DFT results

- Mo interstitial in a-GeO2, total cell charge +1, mean over cells of the lowest-energy site: r2SCAN meta-GGA (remark: this method missed its lab check; a learned potential made the glass) distance from Mo to its nearest atom 1.81 Å
- interstitial Mo atom in organosilicate glass (SiCOH) with CH3:Si = 1:1, total cell charge +2, mean over cells of the lowest-energy site: r2SCAN meta-GGA (remark: this method missed its lab check; the glass is a bond-switching model) distance from Mo to its nearest atom 2.15 Å
- Mo interstitial in a-Zr2Al2O7, total cell charge +1, mean over cells of the lowest-energy site: r2SCAN meta-GGA (remark: this method missed its lab check; a learned potential made the glass) distance from Mo to its nearest atom 2.04 Å
- Mo interstitial in a-Ta2O5, total cell charge +6, mean over cells of the lowest-energy site: r2SCAN meta-GGA (remark: this method missed its lab check; a learned potential made the glass) distance from Mo to its nearest atom 1.74 Å
- Mo interstitial in a-Al2O3, total cell charge +4, mean over cells of the lowest-energy site: r2SCAN meta-GGA (remark: this method missed its lab check; a learned potential made the glass) distance from Mo to its nearest atom 1.88 Å
- an extra Mo atom in organosilicate glass (SiCOH) with two methyl groups to three Si, charge +2, mean over cells' lowest sites: r2SCAN meta-GGA (remark: this method missed its lab check; the glass is a bond-switching model) distance from Mo to its nearest atom 2.15 Å
- Mo_i in a-SiBCN:H (8% H), total cell charge +2, mean over cells of the lowest-energy site: r2SCAN meta-GGA (remark: this method missed its lab check; the glass is a bond-switching model; charge or spin leaves the guest in some cells; the guest binds to a flaw of the glass in some cells) distance from Mo to its nearest atom 2.03 Å
- added molybdenum atom in amorphous silicon oxycarbide with 9% C and no H, total cell charge +2, mean over cells of the lowest-energy site: r2SCAN meta-GGA (remark: this method missed its lab check; the glass is a bond-switching model) distance from Mo to its nearest atom 2.13 Å